Computed values

compound, system, method, remark, result
the reaction N2H4* → NH2NH* + H* on Mo(110) precovered with 1.7 (Cp) per nm², 1.75 nm² cell, RPBE//rev-vdW-DF2, not checked against measurements, reaction energy with each species adsorbed separately -1.08 eV
non-crystalline SiO2 with 4.1 surface OH groups per square nanometer, "reaction O-H* + Ru(EtCp)(dmpd) → O-Ru(EtCp)* + Hdmpd (Ru(EtCp)(dmpd) = (2,4-dimethylpentadienyl)(ethylcyclopentadienyl)ruthenium) at a full inhibitor layer of (dimethylamino)trimethylsilane (bound by SiMe3(NMe2) + H* → SiC3H9* + C2H7N; 2.8 per nm²), less one molecule per cell,, lateral cell area: 1.45 nm²", ωB97M-V//r²SCAN+rVV10, not checked against measurements; one patch of a glass that a learned potential made; the slab has a lower form, ΔEr for forming the adsorbed products from the non-interacting reactants -0.15 eV; ΔE_rxn (separated reactants → separated products) 1.16 eV
the reaction Al(CH3)2* + ScBr3* → Al(CH3)2Br* + ScBr2* on Al/Sc-terminated Al3Sc(111), -, r²SCAN+rVV10//rev-vdW-DF2, this method puts whole depositions too far uphill, reaction energy with each species adsorbed separately 0.97 eV
clean Ru(0001), "reaction HfCp(NMe2)3 → Hf(C5H5)(NMe2)2* + NMe2* (HfCp(NMe2)3 = (cyclopentadienyl)tris(dimethylamido)hafnium) at a full inhibitor layer of trimethylamine (bound by NMe3 → C3H8N* + ½ H2; 3.2 per nm²), less one molecule per cell,, lateral cell area: 1.57 nm²", rev-vdW-DF2//r²SCAN+rVV10, "not checked against measurements; the inhibitors move aside, over an unknown barrier", ΔEr for forming the adsorbed products from the non-interacting reactants 1.34 eV
reaction Ir(EtCp)(cod)* → Ir(cod)* + (EtCp)* on Ir(211), "cod: 1,5-cyclooctadiene", optB88-vdW//rev-vdW-DF2, this method puts whole depositions too far uphill, reaction energy with each species adsorbed separately -1.76 eV
amorphous Si3N4 with 4.3 NH2 and 4.3 NH per nm², "reaction [C2F3O2]* + HfCp(NMe2)3 → NMe2* + [C2F3O2]Hf(C5H5)(NMe2)2 (HfCp(NMe2)3 = (cyclopentadienyl)tris(dimethylamido)hafnium) at a full inhibitor layer of CF3COOH (bound by CF3COOH + NH2* → C2O2F3* + NH3; 3.4 per nm²), less one molecule per cell,, 1.16 nm² cell", r²SCAN+rVV10, not checked against measurements; its edge-sharing tetrahedra may be unusually reactive; one patch of a glass that a learned potential made; the slab has a lower form, ΔEr for forming the adsorbed products from the non-interacting reactants -1.41 eV; ΔE_rxn (separated reactants → separated products) -0.65 eV
the reaction Ti(N(CH3)2)2N* + H* → Ti(N(CH3)2)N* + HN(CH3)2* on N/Ti-terminated TiN(100), -, RPBE//rev-vdW-DF2, this method puts whole depositions too far uphill, reaction energy with each species adsorbed separately 0.79 eV
elementary step OCHNCHO* + O* → OCHNCO* + OH* on Cu(111), -, r²SCAN+rVV10//rev-vdW-DF2, not checked against measurements, reaction energy with each species adsorbed separately 0.36 eV
"decomposition SiI3* → SiI2* + I* over Ni-terminated δ-Ni2Si(100), indexed with b < a < c", -, optB88-vdW//rev-vdW-DF2, not checked against measurements; a bond is so stretched that an adsorbate may be little more than its pieces, reaction energy with each species adsorbed separately -0.82 eV
Si0.5Ge0.5(100)(2×1) with one F per dimer atom, "etch step (*Si)2(*SiF)GeF + H(g) → (*Si)(*SiF)GeHF + *Si• (H• breaking the Ge-Si back bond, from the Ge side), initial first coordination shell of one Ge: F at 1.74 Å and Si at 2.40, 2.41, 2.46 Å, in-plane cell area 1.22 nm²", r²SCAN+rVV10, not checked against measurements; one random arrangement of the alloy; other bonds change too, ΔE_rxn (separated reactants → product) -1.51 eV
non-crystalline Al2O3 with 7.2 surface OH groups per square nanometer, "reaction [C6H6N]* + MoOCl4 → Cl* + [C6H6N]MoOCl3 at a full inhibitor layer of aniline (bound by aniline + OH* → C6H6N* + H2O; 4.5 per nm²), less one molecule per cell,, lateral cell area: 1.11 nm²", optB88-vdW//r²SCAN+rVV10, not checked against measurements; one patch of a glass that a learned potential made; the slab has a lower form, ΔE_rxn (separated reactants → separated products) -0.24 eV
conversion of adsorbed Al(C2H5)3 and adsorbed RhF6 into adsorbed Al(C2H5)3F and adsorbed RhF5 on Al/Rh-terminated RhAl(110), -, rev-vdW-DF2, this method puts whole depositions too far uphill; a bond is so stretched that an adsorbate may be little more than its pieces, reaction energy with each species adsorbed separately -3.82 eV
clean W(110), "reaction Mo(NtBu)2(NMe2)2 → Mo(NtBu)2(NMe2)* + NMe2* (Mo(NtBu)2(NMe2)2 = bis(tert-butylimido)bis(dimethylamido)molybdenum) at a full inhibitor layer of (dimethylamino)trimethylsilane (bound by SiMe3(NMe2) → SiC5H14N* + ½ H2; 2.0 per nm²), lateral cell area: 1.48 nm²", r²SCAN+rVV10, "not checked against measurements; a product has no bond to the surface, and might desorb; the inhibitors move aside, over an unknown barrier", ΔEr for forming the adsorbed products from the non-interacting reactants 0.18 eV
"cleavage of hydrogen from surface-bound H2O, with OH and H both staying adsorbed, on RuAl(100) terminated by aluminum", -, optB88-vdW//rev-vdW-DF2, not checked against measurements, reaction energy with each species adsorbed separately -1.12 eV
otherwise Cl-covered Si(001)-2×1 with rebonded SB steps, "reaction Br* + H* → HBr(g) (recombinative desorption) at two neighbouring rebonded atoms at a step's foot (Si-Br and Si-H), 4.73 nm² cell", HSE06-D3(BJ)//r²SCAN+rVV10, not checked against measurements, "ΔE_rxn (separated products) 3.25 eV; reaction energy ΔE before by-product desorption, products adsorbed 2.81 eV; energy cost of desorbing the gaseous product from the surface 0.44 eV"
CNH* dissociation to NH* + C* on β-Mo2N(001) (Mo/N termination), -, r²SCAN+rVV10//rev-vdW-DF2, not checked against measurements; the program warned about an electronic state, reaction energy with each species adsorbed separately -1.12 eV
"cleavage of hydrogen from surface-bound CH3N, with CH2N and H both staying adsorbed, on Mo3Si(110) terminated by silicon", -, r²SCAN+rVV10//rev-vdW-DF2, not checked against measurements, reaction energy with each species adsorbed separately 0.52 eV
elementary step CH3C(CH2)N* + O* → CH3C(CH)N* + OH* on Ni(111), -, RPBE//rev-vdW-DF2, not checked against measurements, reaction energy with each species adsorbed separately 0.27 eV
reaction Rh(hfac)(CO)2* → Rh(CF3C(O)CC(CF3)O)(CO)2* + H* on Rh(211), hfac: hexafluoroacetylacetonate, optB88-vdW//rev-vdW-DF2, this method puts whole depositions too far uphill, reaction energy with each species adsorbed separately -0.08 eV
the reaction SiI3OC(CH3)(CHC(CH3)(O))* → SiI2OC(CH3)(CHC(CH3)(O))* + I* on Si-terminated IrSi(011) (axes b < a < c), -, rev-vdW-DF2, "not checked against measurements; a lower, chelated state may have been missed", reaction energy with each species adsorbed separately -1.81 eV
I abstraction from adsorbed cyclo[CH(SiI3)CHCHCHCH] giving adsorbed cyclo[CH(SiI2)CHCHCHCH] and adsorbed I on Si-terminated C54-TiSi2(111), -, r²SCAN+rVV10//rev-vdW-DF2, not checked against measurements, reaction energy with each species adsorbed separately -0.90 eV
non-crystalline HfO2 with 6.7 surface OH groups per square nanometer, "reaction O-H* + HfCl4 → O-HfCl3* + HCl at a full inhibitor layer of trimethoxy(propyl)silane (bound by Si(nPr)(OMe)3 + H* → SiC5H13O2* + CH4O; 2.5 per nm²), lateral cell area: 1.19 nm²", r²SCAN+rVV10, not checked against measurements; one patch of a glass that a learned potential made, ΔE_rxn (separated reactants → separated products) 0.11 eV
the reaction PH* → H* + P* on Al/Ir-terminated IrAl(110), -, optB88-vdW//rev-vdW-DF2, not checked against measurements, reaction energy with each species adsorbed separately -0.46 eV
SiBr2N(CH3)2* → SiBrN(CH3)2* + Br* on the Si-terminated tetragonal MoSi2(112) surface, -, r²SCAN+rVV10//rev-vdW-DF2, not checked against measurements, reaction energy with each species adsorbed separately -0.22 eV